First-principles data

| formula | system | functional | remark | result |
|---|---|---|---|---|
| interstitial nitrogen just below the titanium (0001) surface | N: 1.9 at./nm², strongest-binding site 2.15–4.3 Å deep | rev-vdW-DF2 | magnetic, but relaxed without spin | height of the nitrogen atom over the uppermost atoms of the pristine surface -3.34 Å; shortest N–Ti distance 2.06 Å; partial charge on N from Bader analysis -1.83 e |
| transition state of nitrogen in-diffusion at the Ni–Si-terminated NiSi(010) surface | axes b < a < c, the most weakly bound atom of an adsorbed layer of 10.4 N atoms/nm² (6 per cell), with the others left on the surface, between its most stable site up to 2.15 Å deep and that 2.15 to 4.3 Å deep | rev-vdW-DF2 | a whole plane shifted sideways, so it may depend on the slab's size | height of the nitrogen atom over the uppermost atoms of the pristine surface -2.59 Å; shortest N–Si distance 1.83 Å; shortest N–Ni distance 1.85 Å; shortest distance from this nitrogen atom to another nitrogen atom of the layer 3.67 Å; partial charge on N from Bader analysis -1.75 e |
| transition state for N diffusion into the stepped Ru(10-15) surface | adsorbed nitrogen at 9.9 atoms per nm² (10 per cell), only the most loosely bound atom going subsurface, between its most favorable sites on the surface and at most 2.15 Å below it | rev-vdW-DF2 | the saddle leads to a state with another adatom moved | height of the nitrogen atom over the uppermost atoms of the pristine surface -0.73 Å; shortest N–Ru distance 1.86 Å; shortest distance from this nitrogen atom to another nitrogen atom of the layer 2.73 Å; partial charge on N from Bader analysis -0.88 e |
| atomic N on the Si-terminated MnP-type RhSi(011) surface | axes b < a < c, the most weakly bound atom of an adsorbed layer of 10.1 N atoms/nm² (8 per cell), with the others left on the surface, most stable site | rev-vdW-DF2 | metastable, as a structure with a displaced host atom lies over 1 eV lower | height of the nitrogen atom over the uppermost atoms of the pristine surface 0.72 Å; shortest N–Si distance 1.71 Å; shortest N–Rh distance 2.02 Å; shortest distance from this nitrogen atom to another nitrogen atom of the layer 2.83 Å; partial charge on N from Bader analysis -1.26 e |